β-Si3N4(0001) with 6.0 × 10¹⁴ OH/cm² and 6.0 × 10¹⁴ NH/cm², etch step (*N)2(*NH)Si(OH) + HCl(g) → (*N)2(*NH)SiCl + H2O(g) (HCl replacing OH), 1.50 nm² supercell | RPBE//r²SCAN+rVV10 (remark: r2SCAN+rVV10 missed its lab check on barriers; a lower path may exist; the surface is metastable, as it has a lower form) | activation barrier (from the adsorbed state): 2.03 eV | transition-state energy (relative to the separated reactants): 2.00 eV | reverse barrier (from the adsorbed products): 1.71 eV
hydroxylated monoclinic HfO2(001), with 7.6 bridging OH per nm², reaction O-H* + AlMe3 → O-AlMe2* + CH4 (first ligand exchange), 1.06 nm² surface cell | HSE06-D3(BJ)//r²SCAN+rVV10 (remark: r2SCAN+rVV10 missed its lab check on barriers) | activation barrier (from the adsorbed state): 0.54 eV | transition-state energy (relative to the separated reactants): -1.36 eV | reverse barrier (from the adsorbed products): 1.36 eV